Q: What does GGA-PBEsol give for trigonal Ta₂MoCo₉ (0001) (#164) (6.2 Å film)?
A: The calculated band gap is 0.00 eV.

Q: What does r2SCAN meta-GGA give for monoclinic Sn₅Se₅S (#12)?
A: The volume is 27.0 Å³/atom.